DFT results

Q: What does DFT (PBEsol) give for the (010) surface of AgGaS₃Zn in Cm (thickness t = 3.8 Å)?
A: The calculated lowest direct bandgap is 2.152 eV.